Compound & Symmetry & System & Functional & Remark & Result \\
\hline
two-atom system of uncharged Cd and Sn in free space & - & lowest electronic state found, classical scattering by the repulsive part of the potential, by centre-of-mass energy & scalar-relativistic LDA & not checked against measurements & diffusion cross section at 100 eV 5.39 Å²; diffusion cross section at 300 eV 3.54 Å²; diffusion cross section at 1000 eV 1.98 Å²; diffusion cross section at 3000 eV 1.08 Å² \\
pre-reaction complex of the gas-phase ligand exchange Pt(CH3)2(CO)2 + AlCl3 → Pt(CH3)Cl(CO)2 + Al(CH3)Cl2 & - & calculated as a singlet & ωB97X-D3(BJ) & - & entropy relative to the separated reactants at 298 K and 1 bar -172.4 J/(mol K); platinum–aluminum interatomic distance for the additional bond joining the reactants 2.53 Å; Pt-Al Mayer bond order (extra bond between the reactants) 0.54; Hirshfeld charge of the first reactant fragment 0.36 e \\
the gas-phase ion-pair formation e⁻ + In(NEtMe)2 → In(NEtMe)⁻ + NEtMe⁺ (rearranged) + e⁻ & - & - & r²SCAN-D4//ωB97X-D3(BJ) & not checked against measurements & thermochemical threshold at 0 K 5.78 eV \\
amorphous HfO$_2$ surface bearing 6.7 OH groups per nm² & - & reaction OH* + benzotriazole → C6H4N3* + H2O, 1.19 nm² cell & ωB97M-V//r²SCAN+rVV10 & not checked against measurements; one patch of a glass that a learned potential made & E(separated products) − E(separated reactants), with the surface annealed -0.30 eV \\
In-Ga-Zn oxide (amorphous, 5:1:3 metal atomic ratio) & - & defect-free & r²SCAN ΔSCF & such values missed their lab check; a learned potential made the glass & change in the mean binding-energy difference O 1s less In 3d (relative to crystalline In2O3, highest of 4 quenched samples) 0.10 eV; sample-to-sample variation (1σ) of the shift in the average O 1s minus In 3d binding-energy separation for 4 quenched samples 0.06 eV; change in the mean binding-energy difference O 1s less Zn 2p (relative to crystalline ZnO, mean over 4 quenched samples) -0.51 eV; change in the mean binding-energy difference O 1s less Zn 2p (relative to crystalline ZnO, lowest of 4 quenched samples) -0.59 eV; change in the mean binding-energy difference O 1s less Zn 2p (relative to crystalline ZnO, highest of 4 quenched samples) -0.39 eV; sample-to-sample variation (1σ) of the shift in the average O 1s minus Zn 2p binding-energy separation for 4 quenched samples 0.08 eV \\
the aqueous cleavage of the Ge-O bond of GeH3-OH by HCl & - & 3 further explicit waters, etchant at 1 mol/L, its parts already together, associative path & PBE0-D3(BJ)/SMD//B3LYP-D4 & this method missed its lab check & effective activation Gibbs energy at 25 °C (maximum rise above the lowest preceding minimum, reactants included) 25.8 kJ mol⁻¹; log₁₀(k$_{TST}$/s⁻¹) per bond (25 °C, [preassociated etchant] = 1 M) 8.3 \\
α-cristobalite SiO2(101) with 4.9 single silanols per nm² & - & reaction O-SiHCl2* + H → O-SiHCl* + HCl (ligand's removal by a hydrogen atom; following O-H* + SiHCl3 → O-SiHCl2* + HCl; the grafted Si is bonded to one O of the surface), 1.63 nm² cell & r²SCAN+rVV10 & - & highest occupied level of the slab relative to the vacuum level after the reaction and removal of any gaseous product -5.74 eV; slab LUMO energy relative to vacuum after the reaction step (any gaseous product removed) -3.24 eV; change in slab dipole per cell along the outward normal from before to after the step, once any volatile product has left -0.06 e Å \\
conversion of [MnCl$_2$(H$_2$O)$_4$] to [MnCl$_2$(OH)(H$_2$O)$_2$]⁻ in water by H⁺ dissociation coupled with H$_2$O elimination & - & - & ωB97M-V/SMD//B3LYP-D4 with 12 explicit outer waters & this method missed its lab check; the method's mean absolute error on like measurements is 1.6 log units & acidity constant pK_a at 25 °C 13.4; standard reaction free energy ΔG° at 25 °C 76.6 kJ mol⁻¹ \\
hydroxylated monoclinic ZrO2(-111), with 4.5 bridging OH per nm² & - & reaction O-H* + MoCl5 → O-MoCl4* + HCl at a full inhibitor layer of (dimethylamino)trimethylsilane (bound by SiMe3(NMe2) + H* → SiC3H9* + C2H7N; 3.0 per nm²), less one molecule per cell,, 1.33 nm² cell & rev-vdW-DF2//r²SCAN+rVV10 & not checked against measurements; from a constrained structure, not a true saddle & saddle-point energy relative to the isolated reactants -1.34 eV; activation barrier from the adsorbed state 0.33 eV; transition-state destabilization by the inhibitor (positive if raised), inhibited minus uninhibited surface at their respective best sites 0.36 eV \\
gaseous Ru(OMe)⁺ & - & cation of: methoxoruthenium & ωB97M-V//ωB97X-D3(BJ) & - & ground state multiplicity M 5 \\
the gas-phase dissociative ionization e⁻ + SnHEt → SnEt + H⁺ + 2 e⁻ & - & - & PBE0-D3(BJ)//ωB97X-D3(BJ) & not checked against measurements & thermochemical threshold at 0 K 16.15 eV \\
diamond cubic Si & - & (H$_\text{i}$–O$_\text{i}$) defect complex, charge 0, spin 1/2, about Cs symmetry, nucleus: Si with 4 Si at 2.35 to 2.36 Å, 3.51 Å from the atom with the most spin, mean of 2 alike & HSE06 & this charge is never the stable one; probably depends on the cell's size; the isotropic part lacks core polarization & ²⁹Si principal hyperfine coupling constant (smallest in magnitude) -22.4 MHz; intermediate-magnitude principal value of the ²⁹Si hyperfine tensor -24.6 MHz; ²⁹Si HF tensor principal value A$_{ii}$ (largest in magnitude) -26.6 MHz \\
Ag & Fm-3m & kink in the step along [011] on the (100) surface, unreconstructed, from the vicinal (29 -5 3) surface with kinks 11.5 Å apart and terraces 10.4 Å wide, mean over the Ag atoms with 10 neighbours within 3.44 Å & PBEsol & - & atomic shift from the bulk-truncated position perpendicular to the vicinal plane (positive toward the vacuum) 0.06 Å; average bond length change relative to bulk 0.0 %; centre of gravity of the occupied d states referenced to the Fermi energy -4.19 eV \\
(In, Sb) co-doped anatase TiO$_2$ (4 In_Ti + 4 Sb_Ti in 8 f.u.) & - & lowest arrangement found, stress-free, space group I-4m2, the ideal anatase cell's axes a ≤ b, single domain at 0 K and fixed strain & r²SCAN+rVV10 with PBEsol's Born charges and ε∞ & this method missed its lab check & dielectric constant along b between fields of ±1 MV/cm 10.3; electric-field-induced polarisation in the b direction under 1 MV/cm 0.83 μC/cm²; stored energy density at 1 MV/cm along the b axis 0.41 J/cm³ \\
Al & Fm-3m & Cu migration by the vacancy mechanism, path: the lowest for long-range travel, on Al's site, paired with a vacancy of Al & r2SCAN & a rival form or path lies close; the same calculation in PBEsol missed its lab check & lowest principal component of the activation elastic dipole tensor, transition state minus the orientation average of the ground state (positive if the crystal expands) -0.2 eV; middle principal value of the elastic dipole difference between the transition state and the orientational average of the ground state, positive for expansion 3.2 eV; highest principal value of the activation elastic dipole tensor (saddle point minus orientation-averaged ground state, positive for expansion) 4.8 eV \\
wurtzite AlN with 12.5% B and 12.5% Y on the cation sublattice & - & stress-free, one quasi-random Al36B6Y6N48 cell & LDA & - & static relative permittivity ε$_r$ normal to c at constant strain 10.30; static dielectric constant along c at fixed strain 11.88 \\
gas-phase fragmentation of HfF$_3$⁺ to F⁺ and neutral HfF$_2$ & - & - & ωB97M-V//ωB97X-D3(BJ) & not checked against measurements; the spin-orbit correction may lower a closed shell slightly too much & dissociation energy at 0 K 16.01 eV \\
reaction IrCp(CO)2(g) + Al(CH3)3(g) + H2(g) → IrAl(s) + CpH(g) + 1/3 C2H2(g) + 2 CO(g) + 7/3 CH4(g) & - & - & CCSD(T) with measured sublimation enthalpies and rev-vdW-DF2's formation energy of the solid & - & reaction enthalpy at 298 K -1.33 eV \\
Mo native oxide, modeled as a-MoO$_3$ with 4.1 OH/nm² & - & HfCl4 adsorbed on a full inhibitor layer of butylphosphonic acid (bound by BuPO3H2 + OH* → PC4H10O3* + H2O; 3.4 per nm²), less one molecule per cell,, 1.46 nm² cell & transition-state theory on r²SCAN+rVV10 & not checked against measurements; one patch of a glass that a learned potential made; the reference layer relaxed to a lower form; with estimated vibrations & molecular desorption activation energy from the local Arrhenius slope at 250 °C 1.39 eV; base-10 logarithm of the Arrhenius A factor for non-dissociative desorption in s⁻¹ at 250 °C 17.8; log10[k$_{des}$,mol (s⁻¹)] at 150 °C 1.2; log10[k$_{des}$,mol (s⁻¹)] at 250 °C 4.4; log10[k$_{des}$,mol (s⁻¹)] at 350 °C 6.5 \\
AlMe2(OiPr) adsorbed on amorphous InGaZnO4 with 6.9 OH per nm² & - & coverage 0.86 per nm², intact & ωB97M-V//r²SCAN+rVV10 & not checked against measurements; one small patch, and a learned potential made the glass; counts from the monomer, though the vapour can be largely dimers; the surface is metastable, as it has a lower form; a bond of the surface opens & E$_{slab}$+ads − E$_{slab}$ − E$_{ads}$,free -3.01 eV \\
bare C54 TiSi$_2$(001) surface & - & reaction Si(nPr)(OMe)3 → Si(nPr)(OMe)2* + OMe* (Si(nPr)(OMe)3 = trimethoxy(propyl)silane), 1.57 nm² cell & RPBE//r²SCAN+rVV10 & not checked against measurements; other bonds change too; the slab has a lower form & energy change of reaction from isolated reactants to adsorbed products -0.16 eV \\
4H-SiC & P63mc & vacancy of C next to interstitial H, 4H polytype, charge -1, C1 symmetry, local vibrational mode: the 2nd highest of 2, a bend or wag of H across its bonds to Si and Si & r2SCAN & - & harmonic wavenumber 1051 cm^-1; harmonic frequency calculated in the 96-atom host supercell 1044 cm^-1 \\
gas-phase reaction Zr(NMe2)3(acac) → Zr(NMe2)3 + acac & - & acac: acetylacetonato & ωB97M-V//PBE0-D3(BJ) & not checked against measurements & DH_298 (bond dissociation enthalpy) 511.8 kJ mol⁻¹; ΔG (298 K, 1 bar) 446 kJ mol⁻¹; ΔG (500 K, 1 bar) 402 kJ mol⁻¹; ΔG (700 K, 1 bar) 358 kJ mol⁻¹ \\
zinc-blende SiGe & F-43m, No. 216 & point defect Cu$_\text{i}$, an ordered alloy, charge 0, spin 1/2, about Td symmetry, nucleus: Si with 4 Ge at 2.40 Å, 4.61 Å from the atom with the most spin, mean of 12 alike & DD-PBE0 on HSE06 geometries & probably depends on the cell's size & net unpaired spin inside the atomic Voronoi polyhedron 0.012 electrons \\